DFT results

| Formula | System | Functional | Remark | Log10 of the equilibrium fractional coverage by the intact molecule, ignoring reactions (250 °C) |
|---|---|---|---|---|
| clean ruthenium (0001) surface | (diisopropylamino)silane adsorbed on a full inhibitor layer of aniline (bound by aniline → C6H6N* + ½ H2; 1.9 per nm²), less one molecule per cell,, 1.57 nm² supercell, gas pressure 10 Pa | transition-state theory on rev-vdW-DF2//r2SCAN+rVV10 | not checked against measurements; with estimated vibrations | 0.0 |